Calculated properties

formula, symmetry, case, functional, remark, result
gadolinium indate (GdInO₃), P6₃cm, "gallium-for-indium substitution (GaIn), 1 of 6 replaced", PBEsol+SOC, doubtful, "net spin moment of the cell 41.73 μB; largest spin moment on one atom 6.737 μB; largest orbital moment on one atom, in size 0.018 μB"
AcOH, R3̄m, "(101̄0) surface, 6.0 Å thin film", PBEsol, -, electron affinity 2.28 eV
sodium trithiophosphate (Na₃POS₃), Cmc2₁, -, revPBE0, -, calculated widest gap near the Fermi level 4.911 eV; calculated gap between filled and empty levels 4.911 eV
ErPd₂In, Fm3̄m, -, PBEsol, -, calculated band gap 0.00 eV